{"formula": "orthorhombic copper germanium selenide(110) slab", "sg": "Cmc21", "case": "thickness t = 11.7 Å", "experiment": "bulk Cu2GeSe3 (diamond type): band gap 0.8 eV", "xc": "HISS", "calculated energy band gap [eV]": 1.85}
{"formula": "trigonal ordered Sn0.25Ge0.75", "sg": "P3m1", "case": "neutral tin on the germanium site (site 5 of 6), 32-atom supercell", "xc": "r²SCAN+rVV10", "electronic DOS in a window of about ±0.4 eV centered on the Fermi energy [states/eV per atom]": 0.155}
{"formula": "trigonal Nb4V2Mo3(0001) slab", "sg": "P-3m1", "case": "thickness t = 16.3 Å", "xc": "MS-B86bl", "calculated energy band gap [eV]": 0.00}
{"formula": "tetragonal V8Sn", "sg": "I4/mmm", "xc": "hybrid DFT (HSE06)", "remark": "doubtful: it includes the strain energy of another functional's geometry", "E_form [eV atom⁻¹]": -0.07}
{"formula": "TiW", "sg": "R3", "xc": "DFT (PBEsol)", "electronic DOS in a window of about ±0.4 eV centered on the Fermi energy [states/eV per atom]": 1.070}
{"formula": "orthorhombic K2PdS2(100) slab", "sg": "Pbam", "case": "thickness t = 6.8 Å", "xc": "hybrid DFT (HSE06)", "average nearest-neighbour interatomic distance [Å]": 2.672, "film thickness t from the outermost nuclear positions [Å]": 4.304, "separation of the closest pair of atoms [Å]": 2.368}
{"formula": "monoclinic ZrPtSe4", "sg": "C2/m", "case": "2D form, 1L nanosheet", "xc": "rVV10", "cleavage energy [J/m²]": 0.39}
{"formula": "monoclinic Y6GaTe5(010) slab", "sg": "C2/m", "case": "thickness t = 12.8 Å", "xc": "hybrid DFT (HSE06)", "calculated energy band gap [eV]": 0.00}
{"formula": "rhombohedral BaPb3(0001) slab", "sg": "R-3m", "case": "thickness t = 22.6 Å", "xc": "MACE-MPA-0 (machine-learned potential)", "γ_surf [J/m²]": 0.30}
{"formula": "monoclinic ordered BiSbSe0.5Te2.5", "sg": "C2/m", "case": "neutral fluorine interstitial, 30-atom supercell", "xc": "HSE06+D3(BJ)", "calculated widest DOS gap near the Fermi level E_F [eV]": 0.472, "calculated gap between the highest occupied and lowest unoccupied levels [eV]": 0.000}
{"formula": "HfTiS2Se2", "sg": "Pm", "case": "sheet, 2 layers", "xc": "rMS-RPBEl", "ionization energy [eV]": 5.49}
{"formula": "hexagonal V4AuCuC2", "sg": "P-6m2", "xc": "DFT (r2SCAN)", "mean atomic volume [Å³ per atom]": 11.8}
{"formula": "NiCu2Al2", "sg": "Cm", "case": "(010) surface, 5.3 Å film", "xc": "DFT (r2SCAN)", "work function Φ [eV]": 4.44}
{"formula": "tetragonal HfCuGe2(100) slab", "sg": "P4/nmm", "case": "thickness t = 9.4 Å", "xc": "DFT (r2SCAN)", "work function Φ [eV]": 4.49}
{"formula": "Ta8Pd", "case": "slab cut parallel to the (100) plane, around 10 angstroms thick, outermost tantalum swapped out for niobium", "xc": "hybrid DFT (HSE06)", "calculated energy band gap [eV]": 0.00}
{"formula": "monoclinic FrSeO2F(010) slab", "sg": "P21/m", "case": "thickness t = 9.9 Å", "xc": "hybrid DFT (HSE06)", "conduction band minimum below the vacuum level [eV]": 2.28}
{"formula": "tetragonal CuAgMnSiS4", "sg": "I-4", "xc": "DFT (PBEsol)", "direction-averaged hole mass m_h (harmonic mean) [m0]": 0.451, "Voigt–Reuss–Hill shear modulus [GPa]": 22.46, "VRH Young's modulus [GPa]": 61.57, "frequency of the highest optical mode at Γ in the computed cell [1/cm]": 478.4, "largest on-site spin moment [Bohr magnetons]": 4.112, "E_mix (ref. Cu2MnSiS4 and Ag2MnSiS4, both I-42m) [meV per atom]": 5.077}
{"formula": "ZrCd", "sg": "P4/nmm", "case": "(100) surface, 9.2 Å film", "xc": "r²SCAN+SOC", "γ_surf [J/m²]": 1.49}
{"formula": "V2OF4", "sg": "P-1", "case": "neutral O vacancy, 28-atom cell, from the pure elements", "xc": "hybrid DFT (HSE06)", "formation energy [eV]": 3.99}
{"formula": "Y2Ni6AlTl3", "sg": "C2/m", "xc": "DFT (LDA)", "calculated energy band gap [eV]": 0.00}
{"formula": "rhombohedral NaAcTe2", "sg": "R-3m", "case": "neutral lithium interstitial, 28-atom supercell", "xc": "hybrid DFT (HSE06)", "calculated widest DOS gap near the Fermi level E_F [eV]": 2.056, "largest on-site spin moment [Bohr magnetons]": 0.090}
{"formula": "NaCl-type mercury(II) telluride", "experiment": "HgTe (F-43m): bulk modulus 45.5 GPa", "xc": "DFT (PBEsol)", "B_0 [GPa]": 60}
{"formula": "Mg3ZnO4", "sg": "Imm2", "case": "(100) surface, 7.0 Å film", "xc": "mBEEF", "ionization energy [eV]": 5.47}
{"formula": "monoclinic TaNb5P6", "sg": "C2", "case": "antimony dopant on a phosphorus site (site 1 of 4), on 1 of 18 sublattice sites", "xc": "hybrid DFT (HSE06)", "calculated gap between the highest occupied and lowest unoccupied levels [eV]": 0.000}
{"formula": "CsP2H3O6", "sg": "P-1", "xc": "DFT (PBEsol)", "calculated widest DOS gap near the Fermi level E_F [eV]": 5.894, "calculated gap between the highest occupied and lowest unoccupied levels [eV]": 5.894}
{"formula": "Nb4NiP", "sg": "P4/mcc", "xc": "DFT (r2SCAN)", "a-axis length [Å]": 6.147, "unit-cell parameter c [Å]": 4.955, "crystallographic density D_x [g/cm³]": 8.182, "average nearest-neighbour interatomic distance [Å]": 2.570, "separation of the closest pair of atoms [Å]": 2.477}
{"formula": "monoclinic MnFeB8", "sg": "P2/m", "xc": "PBEsol+DMFT", "largest lasting magnetic moment of any d shell in the paramagnetic regime [Bohr magnetons]": 0.423, "largest instantaneous d-electron local moment [Bohr magnetons]": 1.782, "mass enhancement factor": 1.613}
{"formula": "monoclinic Sr2AlGeP", "sg": "P21/m", "xc": "AM05", "remark": "doubtful: it includes the strain energy of another functional's geometry", "E_form [eV atom⁻¹]": -0.68}
{"formula": "tetragonal YNi2Al2", "sg": "I4/mmm", "xc": "hybrid DFT (HSE06)", "electronic DOS in a window of about ±0.4 eV centered on the Fermi energy [states/eV per atom]": 0.583}
{"formula": "orthorhombic rubidium difluoroiodate", "sg": "Pca21", "case": "neutral fluorine-site vacancy (3-fold site), 24-atom simulation cell, with respect to the elemental phases", "xc": "DFT (r2SCAN)", "formation energy [eV]": 3.68}
{"formula": "monoclinic In5AlP5As", "sg": "Cm", "xc": "MGGAC", "calculated widest DOS gap near the Fermi level E_F [eV]": 1.953, "calculated gap between the highest occupied and lowest unoccupied levels [eV]": 1.953}
{"formula": "cubic MgHfZn2", "sg": "Fm-3m", "case": "copper dopant on a magnesium site, on 1 of 8 sublattice sites", "xc": "DFT (r2SCAN)", "a-axis length [Å]": 6.459, "mean dopant-site bond length (CN = 8) [Å]": 2.706, "change in average atomic volume [%]": -1.665}